{"compound": "the product complex of the gas-phase ligand exchange InF3 + GeH4 → InHF2 + GeH3F", "system": "singlet", "method": "ωB97X-D3(BJ)", "r_In–F (bond cleaved in the reaction) [Å]": 2.24, "Mayer bond index of the In-F bond that the reaction cleaves": 0.23, "r_Ge–H (bond cleaved in the reaction) [Å]": 4.77, "Mayer bond index of the Ge-H bond that the reaction cleaves": 0.00, "distance between the In and H atoms that become bonded in the reaction [Å]": 1.68, "MBO(In–H) for the bond formed during the reaction": 0.97}